## H-covered Ge(110), reaction SiH2Cl2(g) + H* → SiH2Cl* + HCl(g) (exchange with a surface group; the two bonds swap partners) at a surface Ge atom, 1.36 nm² cell
r2SCAN+rVV10 results
length of the new Si-Ge bond in the product: 2.39 Å